Computed values

hexagonal intermetallic Ba2Ni2Cu [P6_3mc, hexagonal] by DFT-r2SCAN -> formation energy -0.02 eV per atom